Calculated properties

an N vacancy near the interface of Si₃N₄ on polar GaN surfaces (depth 1.8 Å in a-Si₃N₄ from interface 2 with the N face (000-1) of GaN, site with 3 Si neighbours) was studied in hybrid DFT (HSE06) (remark: one site in one model), where its net spin moment (charge state +2) equals 1 μB, its shortest distance across the vacancy, Si-Si (charge state +2) equals 4.34 Å and its largest Hirshfeld spin of one atom, on Si (charge state +2) equals 0.61 μB.
The reaction Zn-O-H* + Sn(NMe2)4 → Zn-O-Sn(NMe2)3* + HNMe2 (next cycle's ligand exchange; following O-H* + ZnMe2 → O-ZnMe* + CH4 and then O-ZnMe* + H2O → O-Zn(OH)* + CH4; the grafted Zn is bonded to one O and one OH of the surface) on α-cristobalite SiO2(101) with 4.9 single silanols per nm² (1.63 nm² cell) was studied in r2SCAN+rVV10, where its highest occupied level of the slab (after the step, with any gaseous product gone, relative to vacuum) equals -4.96 eV, its lowest unoccupied level of the slab (after the step, with any gaseous product gone, relative to vacuum) equals -1.47 eV and its change in the cell's outward dipole (after the step, with any gaseous product gone, from the surface before the step) equals 0.95 e Å.
the reaction Co(Me-amd)2* → Co(CH3NC(CH2)NCH3)(Me-amd)* + H* on Si-terminated CoSi2(111) precovered with 8.1 H per nm² (1.49 nm² cell, Me-amd: N,N'-dimethylacetamidinate) was studied in harmonic transition-state theory on rev-vdW-DF2 (remark: this method missed its lab check on clean surfaces' barriers; it may split as it lands; the layer has a lower arrangement that the search missed; may be too fast, as any rise to the separated fragments isn't counted), where its log10 of the forward rate constant in s⁻¹ (200 °C) equals -1.7, its log10 of the forward rate constant in s⁻¹ (300 °C) equals 0.6 and its log10 of the forward rate constant in s⁻¹ (400 °C) equals 2.3.
The band of the O-H stretch of OH bonded to Ga (one mode per cell) at the reacting site before the step O-ZrCl3* + H2O → O-ZrCl2(OH)* + HCl (earlier: ZrCl4 binds at O-H and loses Cl as HCl) on amorphous InGaZnO₄ surface with 6.9 OH groups per nm² (1.2 nm² per periodic cell) was studied in DFT-PBEsol (remark: not checked against measurements; one small patch, and a learned potential made the glass; other bonds also changed, which the equation doesn't show), where its infrared intensity (per cell, field normal to the surface) equals 14 km/mol.